Q: What does r2SCAN give for BaPbMnO4 (I4mm) (remark: doubtful)?
A: The effective mass of electrons is 0.44 mₑ.

Q: What does LDA give for ordered ZnS0.5Se0.25Te0.25 (Pm) (-2.4% biaxial strain parallel to (001))?
A: The effective mass of electrons is 0.14 mₑ.